Simulation summary

Formula, System, Functional, Remark, Initial-state Ga 1s core-level shift (CLS) from the mean Ga binding energy in the defect-free film [eV]
amorphous InGaZnO4 with a low mass density of 5.24 g cm⁻³, "Ga atom (neighbours O at 1.81, 1.83, 1.84 and 1.87 Å; nearest metal Zn at 2.71 Å), no defects, quench #4", r2SCAN meta-GGA, not checked against measurements; a learned potential made the glass, -0.05